DFT results

- K2ThSnSe4 (P2/m), neutral H interstitial, 32-atom cell, from the pure elements: PBEsol defect formation energy 1.50 eV
- Hf$_2$Zr$_2$S$_3$Se$_5$ (P1), neutral missing S atom (V$_{S}$) (site 3 of 3), pure-element reservoirs, 24-atom supercell: rVV10 defect formation energy 4.19 eV